Computed values

Crystal  System  Theory  Remark  Result
bare (0001) face of ruthenium  tetrakis(dimethylamido)hafnium adsorbed on a full inhibitor layer of pivalic acid (bound by tBuCOOH → C5H9O2* + ½ H2; 3.8 per nm²), A = 1.57 nm² per cell  rev-vdW-DF2//r2SCAN+rVV10  not checked against measurements  energy of molecular adsorption, with negative values meaning bound -0.57 eV
gas-phase dissociative electron attachment e⁻ + Hthd → thd + H⁻  parent molecule: 2,2,6,6-tetramethyl-3,5-heptanedione (enol), thd: the neutral radical of the 2,2,6,6-tetramethyl-3,5-heptanedionato ligand  PBE0-D3(BJ)//ωB97X-D3(BJ)  not checked against measurements  thermodynamic threshold energy at 0 K 3.52 eV
reduced-density amorphous InGaZnO$_4$ (ρ = 4.75 g cm⁻³)  O atom (neighbours Ga at 1.85 Å (which has 5 O), Zn at 1.88 Å (4 O), In at 2.09 Å (5 O); 2.77 Å from the defect) at an O vacancy holding one H (charge -1; as H on metal; the missing O was bonded to 2 In and 1 Ga; nearest metals Ga at 1.9 Å, In at 2.0 Å, In at 2.2 Å, Zn at 3.3 Å and Zn at 3.4 Å)  DFT (r2SCAN)  not checked against measurements; a learned potential made the glass; the structure isn't a minimum in HSE06; metals trap two of the electrons, and in HSE06 such forms are almost never as stable as charge +1; without the cell's charged background, about 0.2 eV higher per unit of positive charge; with the core hole its sign may differ  initial-state O 1s core-level binding energy shift relative to the O average in the defect-free film -0.67 eV; O 1s binding energy shift without final-state effects, relative to the same atom in the absence of the defect -1.28 eV
dissociative electron ionisation of an isolated ZrF(NH$_2$) molecule into Zr(NH$_2$)⁺, atomic fluorine and 2 outgoing electrons  -  B2GP-PLYP-D3(BJ)//ωB97X-D3(BJ)  not checked against measurements; a ground state's spin is unsure  thermodynamic threshold energy at 0 K 12.68 eV